crystal	space group	system	theory	remark	result	experiment
Lu2NO	R-3m	-	DFT-PBEsol	-	cell volume per atom 12.7 Å3/atom	-
Mo3AlNi2	P3m1	-	r2SCAN+rVV10	-	calculated energy gap 0.00 eV	-
Ag<sub>3</sub>NbS<sub>2</sub>TeSe	Cm	+1% biaxial strain in the (001) plane	HISS	-	calculated energy gap 2.29 eV	-
KFeO<sub>3</sub>	R3	-	DFT-PBEsol	-	cell volume per atom 12.9 Å3/atom	-
Ga<sub>4</sub>Al<sub>4</sub>TeSe<sub>7</sub>	P3m1	+1% uniaxial strain along [11-20]	DD-RSH-CAM+SOC	-	calculated energy gap 1.31 eV	-
ZnAl<sub>4</sub>Sb<sub>4</sub>S	R3m	+2.25% shear strain between [0001] and [1-100]	HISS	-	calculated energy gap 1.37 eV	-
HfZrSnSe<sub>6</sub>	P312	-1% biaxial strain in the (0001) plane	PET-OMat-S+D3(BJ) (machine-learned potential)	-	lowest zone-centre optic mode frequency (negative when imaginary) 42.26 cm⁻¹	-
wurtzite InSb	P6<sub>3</sub>mc	+4.5% shear strain between [0001] and [1-100]	HSE12	-	calculated energy gap 0.53 eV	unstrained InSb (zincblende, F-43m): band gap = 0.18 eV (298 K)
YZrB4	P6/mmm	1 + 1 superlattice	DFT-PBEsol	-	density of states within about 0.4 eV of the Fermi energy 0.239 states/eV per atom; arithmetic mean of the Voigt and Reuss shear moduli 202.2 GPa; Young's modulus E in the Hill approximation 458.1 GPa; elastic stiffness coefficient c<sub>11</sub> 489.4 GPa; elastic stiffness coefficient c<sub>12</sub> 45.79 GPa; elastic stiffness coefficient c<sub>13</sub> 102.6 GPa	-
wurtzite CdSe	-	+0.75% uniaxial strain along [11-20]	DFT (r2SCAN)	without LO-TO splitting	top zone-centre optical mode 184 cm⁻¹	-
RuC<sub>2</sub>	Immm	-	TM	-	density of states within about 0.4 eV of the Fermi energy 0.255 states/eV per atom	-
Ba<sub>2</sub>CuZn	R3m	at 4.5 GPa	DFT-PBEsol	-	density of states within about 0.2 eV of the Fermi energy 0.875 states/eV per atom; mean Fermi velocity ⟨v<sub>F</sub>⟩ 3.574 10⁵ m/s	-